Computed values

Task: estimate the r2SCAN+rVV10 result for KCe2S6 (space group Immm).
Answer: Bader volume averaged over K sites 21.1 Å³, Bader volume averaged over Ce sites 18.3 Å³ and Bader volume averaged over S sites 27.7 Å³

Q: What does r²SCAN give for Ca2MgRh5B2 (space group P4/mbm)?
A: The L* value is 76, the a* is 0.00, the CIE 1976 b* coordinate is 2 and the C*ab is 2.

Q: What does HSE give for C12H8Cl2FeN4 (space group P2_1/c)?
A: The calculated minimum direct energy gap is 2.30 eV.

Q: What does r²SCAN give for Co2FeAl (space group P4/mmm)?
A: The Bader volume averaged over Co sites is 14.7 Å³, the Bader volume averaged over Fe sites is 10.6 Å³ and the Bader volume averaged over Al sites is 5.6 Å³.

Task: estimate the r²SCAN result for Sr2Ag4Zn3Sn (space group P-4m2).
Answer: strontium 4d density of states at the Fermi energy per eV per strontium atom 0.68, silver 4d density of states at the Fermi energy per eV per silver atom 0.042, zinc 3d density of states at the Fermi energy per eV per zinc atom 0.006, tin 5s density of states at the Fermi energy per eV per tin atom 0.032 and tin 5p density of states at the Fermi energy per eV per tin atom 0.57

Task: estimate the r²SCAN result for AgAu5In (space group C2/c).
Answer: 5p orbital population per In atom (occupied states) 2.3 and barycentre of the filled part of the In 5p band referenced to the Fermi energy -3.96 eV

Q: What does r²SCAN give for Rb2UO2F4 (space group C2/m)?
A: The average Bader charge of Rb is 0.92 e, the average Bader charge of U is 3.13 e, the average Bader charge of O is -0.98 e and the average Bader charge of F is -0.75 e.

Q: What does r²SCAN give for Cu3Zn13 (space group Amm2)?
A: The bulk resistivity times mean free path along the axis where the product is largest is 10.7 ×10⁻¹⁶ Ω m².

Q: What does r²SCAN give for BaCu3Si (space group P4/nmm)?
A: The Bader volume averaged over Ba sites is 24.6 Å³, the Bader volume averaged over Cu sites is 17.1 Å³ and the Bader volume averaged over Si sites is 19.3 Å³.

Q: What does r²SCAN give for CaRh3ZnGa (space group P-6m2)?
A: The minimum rhodium–zinc bond distance d_min is 2.50 Å, the minimum rhodium–gallium bond distance d_min is 2.51 Å and the minimum calcium–zinc bond distance d_min is 3.18 Å.

Task: estimate the r²SCAN result for HfZnAl (space group P6_3/mmc).
Answer: volume 16.9 Å³ per atom

Task: estimate the r²SCAN result for CoAlSi (space group F-43m).
Answer: density of states at the Fermi energy 0.62 per eV per atom

Q: What does r²SCAN give for La2Pd3Zn4Al (space group P-4m2)?
A: The lanthanum 5d density of states at the Fermi energy per eV per lanthanum atom is 0.92, the lanthanum 4f density of states at the Fermi energy per eV per lanthanum atom is 0.11, the palladium 4d density of states at the Fermi energy per eV per palladium atom is 0.16, the zinc 3d density of states at the Fermi energy per eV per zinc atom is 0.009 and the aluminum 3p density of states at the Fermi energy per eV per aluminum atom is 0.66.

Q: What does r²SCAN give for Zr2GeSb (space group R-3m)?
A: The 5s orbital population per Sb atom (occupied states) is 1.5, the barycentre of the filled part of the Sb 5s band referenced to the Fermi energy is -9.94 eV, the 5p orbital population per Sb atom (occupied states) is 3.7 and the barycentre of the filled part of the Sb 5p band referenced to the Fermi energy is -3.18 eV.

Q: What does r²SCAN give for V2FePt (space group P4/mmm)?
A: The reflectance at a wavelength of 450 nm is 60 %, the reflectance at a wavelength of 550 nm is 55 %, the reflectance at a wavelength of 633 nm is 57 % and the reflectance at a wavelength of 650 nm is 57 %.

Task: estimate the r2SCAN+rVV10 result for C8H8CuN6O4 (space group P2_1/c).
Answer: minimum nitrogen–hydrogen bond distance d_min 1.02 Å, minimum carbon–hydrogen bond distance d_min 1.08 Å, minimum carbon–nitrogen bond distance d_min 1.16 Å, minimum oxygen–nitrogen bond distance d_min 1.24 Å, minimum carbon–oxygen bond distance d_min 1.33 Å and minimum copper–nitrogen bond distance d_min 1.95 Å